We ran r2SCAN+rVV10 on RhSCl (P63mc) and found that its calculated excess of a free layer's least direct gap over its band gap is 0.32 eV, its depth of a free layer's highest filled level below the vacuum's is 6.38 eV, its step in the vacuum level across a free layer is 0.10 eV, its calculated excess of a free layer's band gap over the crystal's is 0.38 eV and its net moment of a free layer is 0 μB per nm².